Calculated properties

the Boltzmann equation for a metal (r²SCAN, scaled by Ziman's formula, with PBEsol's spin-orbit correction) run on half-Heusler MgPdSb finished: phonon-limited resistivity at 77 K by Ziman's formula in r2SCAN, with any correction for spin-orbit coupling = 1.97 μΩ cm
the Boltzmann equation for a metal (r²SCAN, scaled by Ziman's formula, with PBEsol's spin-orbit correction) run on Ni3Ti-type HfPd3 finished: phonon-limited resistivity at 77 K by Ziman's formula in r2SCAN, with any correction for spin-orbit coupling = 2.23 μΩ cm
the Boltzmann equation for a metal (r²SCAN, scaled by Ziman's formula, with PBEsol's spin-orbit correction) run on Y2Ir2Ge (C2/c) finished: phonon-limited resistivity at 77 K by Ziman's formula in r2SCAN, with any correction for spin-orbit coupling = 29.39 μΩ cm
the Boltzmann equation for a metal (r²SCAN, scaled by Ziman's formula, with PBEsol's spin-orbit correction) run on TlPb (R-3m) finished: phonon-limited resistivity at 77 K by Ziman's formula in r2SCAN, with any correction for spin-orbit coupling = 9.36 μΩ cm